DFT results

EuB$_6$ (Pm$\bar{3}$m), Sr at the Eu position, 1 of 4 replaced; DFT (r2SCAN); density of states N(E) averaged over approximately E$_F$ ± 0.4 eV 0.543 states/eV per atom; spin polarization near the Fermi level 92.84 %; net spin magnetization integrated over the cell 20.52 Bohr magnetons; maximum atom-resolved spin moment 6.427 Bohr magnetons
ordered BiSbS$_{1.5}$Te$_{1.5}$, 2D sheet; revTPSS (remark: doubtful); ionization potential 6.11 eV